{"formula": "Ca3Ni3Zn8", "sg": "Immm", "xc": "r2SCAN", "absorption of a small sphere in water (400 to 700 nm) [μm²/μm³]": 19, "absorption of a small sphere in water (700 to 1350 nm) [μm²/μm³]": 4.4}
{"formula": "CrUS3", "sg": "Pnma", "xc": "r2SCAN", "absorption of a small sphere in water (400 to 700 nm) [μm²/μm³]": 7.4, "absorption of a small sphere in water (700 to 1350 nm) [μm²/μm³]": 6.4}
{"formula": "Zr2TaMo", "sg": "P4mm", "xc": "r2SCAN", "absorption of a small sphere in water (400 to 700 nm) [μm²/μm³]": 13, "absorption of a small sphere in water (700 to 1350 nm) [μm²/μm³]": 4.8}
{"formula": "SrPd3Tl2", "sg": "P6/mmm", "xc": "r2SCAN", "absorption of a small sphere in water (400 to 700 nm) [μm²/μm³]": 23, "absorption of a small sphere in water (700 to 1350 nm) [μm²/μm³]": 5.1}
{"formula": "V3MoB4", "sg": "Pmm2", "xc": "r2SCAN", "absorption of a small sphere in water (400 to 700 nm) [μm²/μm³]": 13, "absorption of a small sphere in water (700 to 1350 nm) [μm²/μm³]": 4.5}
{"formula": "ScHfCuGa", "sg": "F-43m", "xc": "r2SCAN", "absorption of a small sphere in water (400 to 700 nm) [μm²/μm³]": 16, "absorption of a small sphere in water (700 to 1350 nm) [μm²/μm³]": 5.3}
{"formula": "La8SiSe4S3", "sg": "R-3m", "xc": "r²SCAN+rVV10", "absorption of a small sphere in water (400 to 700 nm) [μm²/μm³]": 22, "absorption of a small sphere in water (700 to 1350 nm) [μm²/μm³]": 22}
{"formula": "ThMgPd2Ge2", "sg": "P-3m1", "xc": "r2SCAN", "absorption of a small sphere in water (400 to 700 nm) [μm²/μm³]": 17, "absorption of a small sphere in water (700 to 1350 nm) [μm²/μm³]": 9.7}
{"formula": "Nb2Se3", "sg": "C2/m", "xc": "r²SCAN+rVV10", "absorption of a small sphere in water (400 to 700 nm) [μm²/μm³]": 11, "absorption of a small sphere in water (700 to 1350 nm) [μm²/μm³]": 4.9}
{"formula": "Ta2Ni3Si", "sg": "R-3m", "xc": "r2SCAN", "absorption of a small sphere in water (400 to 700 nm) [μm²/μm³]": 14, "absorption of a small sphere in water (700 to 1350 nm) [μm²/μm³]": 4.3}
{"formula": "Pt7InB2", "sg": "C222", "xc": "r2SCAN", "absorption of a small sphere in water (400 to 700 nm) [μm²/μm³]": 15, "absorption of a small sphere in water (700 to 1350 nm) [μm²/μm³]": 4.6}
{"formula": "In2BiSb", "sg": "P-4m2", "xc": "r²SCAN+rVV10", "absorption of a small sphere in water (400 to 700 nm) [μm²/μm³]": 11, "absorption of a small sphere in water (700 to 1350 nm) [μm²/μm³]": 3.4}
{"formula": "PaNi2H6", "sg": "P6/mmm", "xc": "r2SCAN", "absorption of a small sphere in water (400 to 700 nm) [μm²/μm³]": 18, "absorption of a small sphere in water (700 to 1350 nm) [μm²/μm³]": 7.8}
{"formula": "Y4Sb3Te", "sg": "Pm-3m", "xc": "r²SCAN+rVV10", "absorption of a small sphere in water (400 to 700 nm) [μm²/μm³]": 11, "absorption of a small sphere in water (700 to 1350 nm) [μm²/μm³]": 7.0}
{"formula": "Y2ZnS", "sg": "Cmcm", "xc": "r2SCAN", "absorption of a small sphere in water (400 to 700 nm) [μm²/μm³]": 37, "absorption of a small sphere in water (700 to 1350 nm) [μm²/μm³]": 6.0}
{"formula": "Sr2YScSe4", "sg": "P2/m", "xc": "r²SCAN+rVV10", "absorption of a small sphere in water (400 to 700 nm) [μm²/μm³]": 11, "absorption of a small sphere in water (700 to 1350 nm) [μm²/μm³]": 28}